Q: What does r²SCAN give for an O atom (bonded to 1 In and 2 Ga; 3.10 Å from the defect) at an O vacancy (charge +2; the missing O was bonded to 1 In and 2 Ga; nearest metals Ga at 1.6 Å, Ga at 2.1 Å, In at 2.3 Å, In at 3.3 Å and Zn at 3.6 Å) in non-crystalline InGaZnO4 formed by cooling at 270 kelvin per picosecond (remark: such values missed their lab check; a learned potential made the glass; includes a lasting rearrangement of the glass)?
A: The quadrupole coupling C_Q of ¹⁷O is 5.63 MHz and the field-gradient asymmetry η is 0.60.

Q: What does harmonic transition-state theory on r2SCAN+rVV10//rev-vdW-DF2 give for *SiHCH2CHCH2 → *SiCH2CHCH2 + *H on the Co/Si-terminated CoSi(100) facet (remark: the same calculation in rev-vdW-DF2 missed its lab check on barriers; the slab's lower magnetic state isn't used)?
A: The log10 of the forward rate constant in s⁻¹ (200 °C) is 9.9, the log10 of the forward rate constant in s⁻¹ (300 °C) is 10.5, the log10 of the forward rate constant in s⁻¹ (400 °C) is 11.0 and the log10 of the backward rate constant in s⁻¹ (300 °C, per site at unit coverages) is 13.1.

Task: estimate the HSE06 result for one added water molecule (whole or as two hydroxyls) in amorphous In2O3 (at a site beside a void where it rests at charge 0 as two hydroxyls, with O bonded to In at 2.14 Å, In at 2.21 Å, In at 2.64 Å, and O bonded to In at 2.25 Å, In at 2.29 Å, In at 2.30 Å, Fermi level at the conduction band minimum, against water vapour) (remark: a learned potential made the glass; not checked against measurements, and a related check on crystals missed; without dispersion; one site in one model; includes a lasting rearrangement of the glass).
Answer: formation energy (charge 0) -1.35 eV

Q: What does transition-state theory on optB88-vdW//r2SCAN+rVV10 (no better than guessing on published processes) give for the initial uptake of MoO2Cl2 after the inhibitor butanethiol (100 Pa; a full layer wherever it stays) on Si(110), with one H on each top Si atom versus amorphous HfO2 with 6.7 OH per nm² (precursor at 10 Pa) (remark: r2SCAN+rVV10 missed its lab check on sticking probabilities; first steps on ideal surfaces, not a film's selectivity; one patch of a glass that a learned potential made; the limits are for a further step that takes 1 s or no time; this approach missed its lab check on selectivity; uptake on H-terminated Si(110) is rough)?
A: The lower limit of log10 of the uptake rate on H-terminated Si(110) over that on HfO2 (250 °C) is -10.6 and the upper limit of log10 of the uptake rate on H-terminated Si(110) over that on HfO2 (250 °C) is -5.8.

Task: estimate the HSE06//r2SCAN+rVV10 result for the removal of one surface atom as HfBr4(g) on hydroxyl-terminated monoclinic-phase HfO2(001) carrying 7.6 bridging OH groups per nm², after 7.6 OH groups per nm² were each replaced by one Br (1.05 nm² cell) (remark: not checked against measurements; an upper bound).
Answer: removal energy (at the easiest site found, with any ligands taken from the surface) 0.57 eV

Q: What does RPBE-D3//r2SCAN+rVV10 give for 1,3-dimethylimidazol-2-ylidene adsorbed on Si(100)-(2×1), with one OH and one H on each dimer, and every OH on the same side of the row (coverage 0.85 per nm², intact) (remark: not checked against measurements; at best metastable, as a reacted form is lower in r2SCAN+rVV10)?
A: The adsorption energy (negative if bound) is -0.96 eV.

Task: estimate the r²SCAN result for a Zn atom (bonded to 4 O; 3.48 Å from the defect) at interstitial H (charge -1; as a hydroxyl; nearest metals Zn at 2.3 Å, Zn at 2.6 Å, Zn at 2.6 Å, Zn at 2.6 Å and Zn at 2.7 Å) in amorphous In-Zn-O with In:Zn = 1:2 (remark: such values missed their lab check; a learned potential made the glass; it may ionize in a larger cell; metals trap two of the electrons, and in HSE06 such forms are almost never as stable as charge +1).
Answer: quadrupole coupling C_Q of ⁶⁷Zn -7.5 MHz and field-gradient asymmetry η 0.88

Task: estimate the one-shot HSE06 on r2SCAN+rVV10 orbitals and geometries result for a slab model of the orthorhombic Pca21 ZrO2 (011) surface (free-standing, 6 cation layers) (polar axis c, with 1 × (F⁻ added on the positive face and O replaced by F on the negative face) per 38 Å² cell) (remark: not checked against measurements; rough, as the bare film leaves this phase).
Answer: energy change from the bare film (per pair of charges put on the faces, taking up HF and giving off H2O, negative if favorable) -1.463 eV

Task: estimate the r2SCAN+rVV10 with HSE06 band edges result for a vanadium atom occupying an indium lattice site in cubic indium(III) phosphide in #216 (with the pure elements as reservoirs) (remark: not checked against measurements).
Answer: formation energy with Fermi level in mid gap 0.33 eV and most stable charge with Fermi level in mid gap 0.00 e

Q: What does ωB97M-V/SMD//B3LYP-D4 give for the first transition state in the aqueous oxidation of the Si-Si bond of SiH2(OH)-Si(GeH3)3 (a cluster model of SiGe) by HO2⁻ (3 further explicit waters, etchant at 1 mol/L, multistep oxidation; at this point: Si-O forms)?
A: The Si-Si Wiberg bond order (bond to the leaving group) is 0.91, the intrinsic atomic orbital charge on the central Si is 0.92 e, the intrinsic atomic orbital charge on the leaving Si is -0.08 e and the Si-O Wiberg bond order (forming bond) is 0.22.

Q: What does transition-state theory on optB88-vdW//r2SCAN+rVV10 give for the reaction RuCp2 → C10H9Ru* + H* (by C-H scission, with the H going to the surface's N; RuCp2 = bis(cyclopentadienyl)ruthenium) on clean TiN(100) surface (1.16 nm² cell, gas at 10 Pa) (remark: r2SCAN+rVV10 missed its lab check on sticking probabilities; with estimated vibrations)?
A: The log10 of the rate constant of the reaction from the adsorbed state in s⁻¹ (250 °C) is 3.7.

Q: What does r2SCAN on HSE06 geometries give for a nitrogen atom occupying an oxygen lattice site in beta-gallia in #12 (charge 0, spin 1/2, on the O site with 3 Ga at a mean 1.87 Å, about Cs symmetry, nucleus: O with 3 Ga at 1.84 to 1.95 Å, 2.99 Å from the atom with the most spin, mean of 2 alike)?
A: The quadrupole coupling eQVzz/h of ¹⁷O is 5.07 MHz and the net spin on the atom (in its Voronoi cell) is 0.011 electrons.

Q: What does rev-vdW-DF2 give for the Mo2N(001) slab (β phase, Mo/N termination) with CH3C(CH)CH3 adsorbed (remark: some starts fell apart, so it may be short-lived)?
A: The net Bader charge on the adsorbate is -0.84 e, the work function change on adsorption (one adsorbate per 1.08 nm²) is -0.23 eV and the highest harmonic wavenumber of the adsorbate is 3018 cm-1.

Q: What does HSE06 give for an N atom (bonded to 3 Si at 1.75 to 1.79 Å; 4.4 Å into the amorphous Si3N4 from the interface) in a stack of Si3N4 layer on the (001) surface of silicon (remark: one small model of the interface)?
A: The intrinsic-atomic-orbital (IAO) charge of N (ground state) is -1.08 e.

Q: What does HSE06 (relaxed in HSE06) give for (N2)_i in amorphous In–Ga–Zn–O (In:Ga:Zn = 1:3:2) (at a site beside a void where it rests at charge 0 as an N2 molecule, with N bonded to no metal, and N bonded to no metal, Fermi level at the conduction band minimum, against N2 gas) (remark: a learned potential made the glass; not checked against measurements; without dispersion; one site in one model)?
A: The formation energy (charge 0) is 0.91 eV.

Q: What does harmonic transition-state theory on RPBE//rev-vdW-DF2 give for the reaction Ru(Me-amd)(CO)* → Ru(CO)* + Me-amd* on Al-terminated RuAl(100) (Me-amd: N,N'-dimethylacetamidinate)?
A: The log10 of the forward rate constant in s⁻¹ (200 °C) is 7.3, the log10 of the forward rate constant in s⁻¹ (300 °C) is 8.4 and the log10 of the forward rate constant in s⁻¹ (400 °C) is 9.2.